First-principles data

compound & space group & theory & bulk modulus B [GPa] \\
\hline
orthorhombic Ni$_{8}$P (nickel phosphide) & Cmmm & DFT (LDA) & 242 \\
LiRh2O4 & P21/c & DFT (r2SCAN) & 152 \\